Compound	Case	Functional	Remark	Result
Si vacancy defect near the (111) Si/SiO2 interface	site with 4 bonded Si neighbours, 1.9 Å into Si from interface 1	HSE06	one site in one model; a metastable level; a nearby site is lower; a lower state of another sort isn't counted; the carrier is trapped on other atoms nearby; this method missed its lab check	transition level above valence band of Si (-1/-2) 0.98 eV; transition level below conduction band of Si (-1/-2) 0.15 eV; transition level above valence band of amorphous SiO2 (-1/-2) 4.48 eV; transition level below conduction band of amorphous SiO2 (-1/-2) 2.99 eV
interstitial O near the interface of HfO2/SiO2 on Si(001)	0.6 Å into the Si from interface 1, the upper (001) face of Si against SiO2, bonded to 2 Si at charge 0, bonded to 2 Si at charge -2	HSE06	one site in one model; one charge is only metastable; its rebonding leaves an atom further out short of a bond; not converged with the cell's size; its depth differs with its charge; this method missed its lab check	transition level above valence band of Si (-1/-2) 1.25 eV; transition level below conduction band of Si (-1/-2) -0.12 eV; transition level above valence band of amorphous SiO2 (-1/-2) 5.11 eV; transition level below conduction band of amorphous SiO2 (-1/-2) 2.37 eV; transition level above valence band of amorphous HfO2 (-1/-2) 4.45 eV; transition level below conduction band of amorphous HfO2 (-1/-2) 1.11 eV